[LAK with a full core hole on r²SCAN geometries] amorphous ternary oxide containing indium and gallium in a mole ratio of 3 to 1, O atom (neighbours Ga at 1.84 Å (which has 4 O), Ga at 1.87 Å (5 O), In at 2.22 Å (6 O)), quenched, defect-free, sample ID 4, 1 eV broadening applied, energy calibrant: measured ZnO peak (remark: not checked against measurements; a learned potential made the glass): peak cross-section of the O K-edge absorption (1st of 3 peaks) = 0.97 Mb, peak cross-section of the O K-edge absorption (2nd of 3 peaks) = 0.90 Mb, peak cross-section of the O K-edge absorption (3rd of 3 peaks) = 0.78 Mb
[B2GP-PLYP-D3(BJ)//ωB97X-D3(BJ)] gas-phase ion-pair formation e⁻ + RhCp(CNMe) → Rh(CNMe)⁺ + Cp⁻ + e⁻, CNMe: methyl isocyanide (remark: not checked against measurements; a ground state's spin is unsure): thermochemical threshold energy at 0 K = 7.79 eV